Computed values

According to r²SCAN+rVV10 shifted to the HSE06 gap, rubidium thallium bromide (RbTl₂Br₃) [Immm] has a refractive index at 589 nm (along a) of 2.06, a refractive index at 589 nm (along b) of 2.10 and a refractive index at 589 nm (along c) of 2.05.

At the r²SCAN shifted to the HSE06 gap level, Pb₃Se₂O₆I₂ [C2/c] shows a refractive index at 589 nm (at 38° from a) of 2.19, a refractive index at 589 nm (along b) of 2.35 and a refractive index at 589 nm (at 41° from c) of 2.44.

According to r²SCAN+rVV10 shifted to the HSE06 gap, C₂₂H₂₄Cd₂N₆O₁₄ [P1̄] has a refractive index at 589 nm (at 25° from a) of 1.53, a refractive index at 589 nm (at 44° from c) of 1.88 and a refractive index at 589 nm (at 58° from c) of 1.91.

At the r²SCAN shifted to the HSE06 gap+SOC level, C₆H₂₀I₄N₂O₂Pb [P2₁/c] shows a refractive index at 589 nm (perpendicular to the bc plane) of 2.23, a refractive index at 589 nm (along c) of 2.48 and a refractive index at 589 nm (along b) of 2.49.

At the r²SCAN+U shifted to the HSE06 gap level, gallium tin molybdenum oxide (GaSnMoO₆) [P4₂nm] shows a refractive index at 589 nm (across c) of 2.40 and a refractive index at 589 nm (along c) of 2.53.

At the r²SCAN+U+rVV10 shifted to the HSE06 gap level, chromium trifluoride [C2/m] shows a refractive index at 589 nm (perpendicular to the ab plane) of 1.52, a refractive index at 589 nm (along a) of 1.60 and a refractive index at 589 nm (along b) of 1.61. Experimentally, CrF3 (R-3c) has a refractive index of 1.568 (at 589 nm, in the basal plane).

According to r²SCAN+rVV10 shifted to the HSE06 gap, C₁₄H₁₅NO₂S [P1̄] has a refractive index at 589 nm (at 48° from c) of 1.62, a refractive index at 589 nm (at 25° from a) of 1.82 and a refractive index at 589 nm (at 34° from b) of 1.91.

According to r²SCAN shifted to the HSE06 gap+SOC, Bi₄Ca₈H₂O [I4/mmm] has a refractive index at 589 nm (across c) of 3.71 and a refractive index at 589 nm (along c) of 3.67.

At the r²SCAN+rVV10 shifted to the HSE06 gap level, C5H5Cs [Pnma] shows a refractive index at 589 nm (along a) of 1.73, a refractive index at 589 nm (along b) of 1.85 and a refractive index at 589 nm (along c) of 1.81.

At the r²SCAN+rVV10 shifted to the HSE06 gap level, CsN₂H₅S₂O₆ [P2₁2₁2₁] shows a refractive index at 589 nm (along a) of 1.57, a refractive index at 589 nm (along b) of 1.60 and a refractive index at 589 nm (along c) of 1.59.

According to r²SCAN+rVV10 shifted to the HSE06 gap, CsC₄O₃SF₉ [P2₁] has a refractive index at 589 nm (perpendicular to the ab plane) of 1.47, a refractive index at 589 nm (along b) of 1.48 and a refractive index at 589 nm (along a) of 1.50.

At the r²SCAN+rVV10 shifted to the HSE06 gap level, C₈H₁₂S₂ [Cmce] shows a refractive index at 589 nm (along a) of 2.06, a refractive index at 589 nm (along b) of 1.78 and a refractive index at 589 nm (along c) of 1.76.

According to r²SCAN shifted to the HSE06 gap, calcium tantalum oxide (Ca₄Ta₂O₉) [P3̄c1] has a refractive index at 589 nm (across c) of 1.94 and a refractive index at 589 nm (along c) of 1.88.

At the r²SCAN+rVV10 shifted to the HSE06 gap level, C₁₂H₁₃ClN₂OS [P1̄] shows a refractive index at 589 nm (at 44° from a) of 1.75, a refractive index at 589 nm (at 11° from c) of 1.83 and a refractive index at 589 nm (at 48° from b) of 1.90.

At the r²SCAN+rVV10 shifted to the HSE06 gap level, C₂H₅ClCuO₄ [P2₁/c] shows a refractive index at 589 nm (at 34° from c) of 1.58, a refractive index at 589 nm (along b) of 1.66 and a refractive index at 589 nm (at 14° from a) of 1.76.

According to r²SCAN+rVV10 shifted to the HSE06 gap, gadolinium scandium chloride (GdScCl₆) [C2] has a refractive index at 589 nm (perpendicular to the ab plane) of 1.79, a refractive index at 589 nm (along a) of 1.83 and a refractive index at 589 nm (along b) of 1.83.

At the r²SCAN shifted to the HSE06 gap level, rubidium sodium osmium oxide (Rb₃NaOs₂O₈) [P3̄m1] shows a refractive index at 589 nm (across c) of 1.92 and a refractive index at 589 nm (along c) of 1.97.

According to r²SCAN shifted to the HSE06 gap+SOC, sodium lead indium bromide (Na₂Pb₂InBr₇) [Imm2] has a refractive index at 589 nm (along a) of 2.37, a refractive index at 589 nm (along b) of 2.24 and a refractive index at 589 nm (along c) of 2.45.

At the r²SCAN+rVV10 shifted to the HSE06 gap level, cesium titanium sulfide (Cs₂TiS₃) [Cmcm] shows a refractive index at 589 nm (along a) of 2.25, a refractive index at 589 nm (along b) of 2.34 and a refractive index at 589 nm (along c) of 3.04.

According to r²SCAN+U shifted to the HSE06 gap, cobalt iron protactinium oxide (CoFePaO₆) [P4₂nm] has a refractive index at 589 nm (across c) of 3.04 and a refractive index at 589 nm (along c) of 3.45.

At the r²SCAN+rVV10 shifted to the HSE06 gap level, zirconium diselenide [I4/m] shows a refractive index at 589 nm (across c) of 3.92 and a refractive index at 589 nm (along c) of 4.66.

According to r²SCAN+rVV10 shifted to the HSE06 gap, CuNaRb₄O₂Se [P4/mmm] has a refractive index at 589 nm (across c) of 1.85 and a refractive index at 589 nm (along c) of 1.88.

According to r²SCAN+rVV10 shifted to the HSE06 gap, K2AgP [Cmcm] has a refractive index at 589 nm (along a) of 2.54, a refractive index at 589 nm (along b) of 3.10 and a refractive index at 589 nm (along c) of 3.51.

According to r²SCAN shifted to the HSE06 gap, lanthanum yttrium oxide [Ibca] has a refractive index at 589 nm (along a) of 1.95, a refractive index at 589 nm (along b) of 1.96 and a refractive index at 589 nm (along c) of 1.96.

At the r²SCAN shifted to the HSE06 gap level, lithium rhenium oxide (Li₅ReO₅) [C2/m] shows a refractive index at 589 nm (along a) of 1.72, a refractive index at 589 nm (perpendicular to the ab plane) of 2.02 and a refractive index at 589 nm (along b) of 2.90.

According to r²SCAN+rVV10 shifted to the HSE06 gap, thallium manganese plutonium sulfide (TlMnPuS₃) [P2₁/m] has a refractive index at 589 nm (at 37° from a) of 2.36, a refractive index at 589 nm (at 50° from c) of 2.66 and a refractive index at 589 nm (along b) of 2.68.

According to r²SCAN+U shifted to the HSE06 gap, V6O7F5 [P1] has a refractive index at 589 nm (at 21° from b) of 2.92, a refractive index at 589 nm (at 29° from a) of 3.07 and a refractive index at 589 nm (at 34° from c) of 3.38.

According to r²SCAN shifted to the HSE06 gap, strontium orthoborate [R3̄c] has a refractive index at 589 nm (across c) of 1.74 and a refractive index at 589 nm (along c) of 1.65.

According to r²SCAN shifted to the HSE06 gap, suanite (magnesium pyroborate) has a refractive index at 589 nm (along b) of 1.59, a refractive index at 589 nm (at 32° from a) of 1.63 and a refractive index at 589 nm (at 47° from c) of 1.66. In the lab, Mg2B2O5 (P21/c) shows a refractive index of 1.639 (suanite, at 589 nm, biaxial crystal).

According to r²SCAN shifted to the HSE06 gap, LiTaSiO5 [P21/c] has a refractive index at 589 nm (perpendicular to the bc plane) of 1.81, a refractive index at 589 nm (along b) of 1.83 and a refractive index at 589 nm (along c) of 1.90.

At the r²SCAN+rVV10 shifted to the HSE06 gap level, C₂₈H₂₄N₂S₂ [P1̄] shows a refractive index at 589 nm (at 53° from c) of 1.70, a refractive index at 589 nm (at 37° from b) of 2.10 and a refractive index at 589 nm (at 33° from a) of 2.37.

At the r²SCAN shifted to the HSE06 gap level, Y₂GeTaN₅ [Cmc2₁] shows a refractive index at 589 nm (along a) of 3.19, a refractive index at 589 nm (along b) of 3.00 and a refractive index at 589 nm (along c) of 2.94.